DFT results

Calculations on Zn diffusion along the (21-31) twin boundary in hcp Ru with RPBE (remark: the same calculation in r2SCAN missed its lab check) yield an energy of Zn in the substitutional position above its ground-state configuration there of 0.00 eV, a relative energy of the substitutional Zn–vacancy pair on Ru sites, referenced to the most stable Zn state there of 0.84 eV and a relative stability of the Zn interstitial/interstitialcy (energy above the lowest-energy Zn state there) of 1.19 eV.